DFT (r2SCAN) gives a Zn atom (bonded to 4 O at 1.88 to 2.04 Å) in amorphous oxide with a metal composition of In:Ga:Zn = 1:1:4 (defect-free, melt-quenched sample 2) (remark: such values missed their lab check; a learned potential made the glass) a quadrupole coupling C_Q of ⁶⁷Zn of 32.1 MHz and a field-gradient asymmetry η of 0.38.

DFT (r2SCAN) predicts that an O atom (bonded to 3 In; 2.73 Å from the defect) at an O vacancy holding two H (charge 0; as two H on metals; the missing O was bonded to 3 In; nearest metals In at 1.9 Å, In at 2.1 Å, In at 2.1 Å, In at 3.7 Å and In at 3.7 Å) in a-InGaO (In:Ga = 3:1) (remark: such values missed their lab check; a learned potential made the glass) has a quadrupole coupling C_Q of ¹⁷O of -2.88 MHz and a field-gradient asymmetry η of 0.81.